elementary step CHCHCHC* + * → CHCHC* + CH* on Al-terminated RuAl(100) by harmonic transition-state theory on RPBE//rev-vdW-DF2 -> log10 of the forward rate constant in s⁻¹ (200 °C) -2.3, log10 of the forward rate constant in s⁻¹ (300 °C) 0.4, log10 of the forward rate constant in s⁻¹ (400 °C) 2.3, log10 of the backward rate constant in s⁻¹ (300 °C, per site at unit coverages) 5.1
Ga₂O₃ (amorphous), H atom (neighbours Ga at 1.59 Å (which has 4 O), Ga at 2.12 Å (4 O), Ga at 2.14 Å (5 O); nearest O at 2.49 and 2.56 Å) at an O vacancy holding one H (charge 0; as H on metal; the missing O was bonded to 3 Ga; nearest metals Ga at 1.7 Å, Ga at 1.9 Å, Ga at 2.1 Å, Ga at 2.8 Å and Ga at 3.1 Å) by LAK on r²SCAN geometries (remark: a learned potential made the glass; this form is never the stable one in HSE06) -> net s spin on the atom (in its PAW sphere) 0.012 electrons
amorphous SiO₂ surface carrying 4.1 × 10¹⁴ OH/cm², band of the skeletal bend at Si bonded to C and three O (the higher in wavenumber of 2 such; one mode per cell) at the reacting site after the step O-H* + SiPh(OMe)3 → O-SiPh(OMe)2* + MeOH, 1.5 nm² cell by rev-vdW-DF2 (remark: such values missed their lab check in r2SCAN+rVV10; one small patch, and a learned potential made the glass; the product may have lower forms; less sure, as it couples to atoms that were held) -> harmonic wavenumber 746 cm-1
CrB-type zirconium monosilicide, (110) top surface, current along [001], single crystal with fully diffuse surfaces by r²SCAN + a Boltzmann size-effect model (remark: not checked against measurements; its bulk resistivity comes from a calculation that missed its lab check) -> thin-film resistivity at 295 K (5 nm thick) 32.7 μΩ cm, thin-film resistivity at 295 K (10 nm thick) 22.6 μΩ cm, thin-film resistivity at 295 K (20 nm thick) 16.9 μΩ cm
InGaZnO₄ (amorphous), Zn atom (bonded to 4 O; 3.66 Å from the defect) (the lower in shift of 2 such) at interstitial H (charge -1; as H on metal; nearest metals Ga at 1.6 Å, Ga at 2.1 Å, Zn at 3.3 Å, In at 3.3 Å and Ga at 3.3 Å) by r2SCAN (remark: not checked against measurements; a learned potential made the glass; usually not the lowest form at this charge; without the cell's charged background, about 0.2 eV higher per unit of positive charge; with the core hole its sign may differ) -> initial-state Zn 1s binding-energy shift (relative to its element's mean in the defect-free film) -0.35 eV, initial-state Zn 1s binding-energy shift (relative to the same atom without the defect) -0.14 eV
amorphous Al2O3 with 7.2 OH per nm², reaction [C2H3O2]* + Mo(PhEt)2 → [C2H3O2]Mo(PhEt)* + PhEt (Mo(PhEt)2 = bis(ethylbenzene)molybdenum) at a full inhibitor layer of acetic acid (bound by AcOH + OH* → C2H3O2* + H2O; 5.4 per nm²), less one molecule per cell,, 1.11 nm² cell by optB88-vdW//r²SCAN+rVV10 (remark: not checked against measurements; a higher saddle may lie on the way; an unconfirmed saddle; one patch of a glass that a learned potential made; the reference layer relaxed to a lower form; the slab has a lower form) -> transition-state energy (relative to the separated reactants) 0.50 eV, activation barrier (from the adsorbed state) 1.45 eV
wurtzite GaN (P63mc), Ge on Ga's site next to a vacancy of Ga, in its lowest form at each charge by HSE06 (remark: not checked against measurements) -> transition level above valence band (-1/-2) 1.90 eV, pressure coefficient of the transition level's height above the valence band (-1/-2) 5 meV/GPa, pressure coefficient of the transition level's depth below the conduction band (-1/-2) 33 meV/GPa
Ru(0001), with a quarter layer of O in hcp hollows (2×2), reacted SiH4 (split into SiH2 (on Ru) and 2 × H (on Ru)), coverage 0.99 per nm² by r²SCAN on r²SCAN+rVV10 geometries (remark: other products may be lower) -> work function with the adsorbate 4.96 eV
two-atom system of uncharged Pd and Te in free space, lowest electronic state found by scalar-relativistic r²SCAN -> highest occupied orbital energy (1.4 Å apart) -5.20 eV, highest occupied orbital energy (1.5 Å apart) -5.43 eV, highest occupied orbital energy (1.6 Å apart) -5.57 eV, highest occupied orbital energy (1.8 Å apart) -5.58 eV, highest occupied orbital energy (2 Å apart) -5.53 eV, highest occupied orbital energy (2.2 Å apart) -5.42 eV
the gas-phase reaction Ta(NtBu)(NEt2)3 → Ta(NtBu)(NEt2)2 + NEt2 by ωB97M(2)//PBE0-D3(BJ) (remark: not checked against measurements) -> bond dissociation enthalpy at 298 K 386.5 kJ/mol
interstitial H near the interface of pseudomorphic Ge on Si(001), 2.7 Å into the Si from interface 1, bonded to 1 Ge + 1 Si at charge +1, bonded to 1 Si at charge -1 by HISS (remark: one site in one model; a metastable level in HSE06; its depth differs with its charge; the same calculation in HSE06 missed its lab check) -> transition level above valence band of Ge (+1/0) 0.23 eV
antipolar orthorhombic Pbca HfO₂, clamped to the polar phase's (001) plane at -1% biaxial strain, in its own lowest orientation by HSE06 on r²SCAN+rVV10 geometries (remark: not checked against measurements) -> energy relative to the polar Pca21 film -22.1 meV per formula unit